First-principles data

DFT-r2SCAN gives monoclinic Ga5Al3N6As2 (space group Cm) a mean distance between the nitrogen site and the 4 closest atoms of 1.974 Å. DFT-r2SCAN gives GaAlN2 (space group C2/m) a mean distance between the nitrogen site and the 4 closest atoms of 1.853 Å.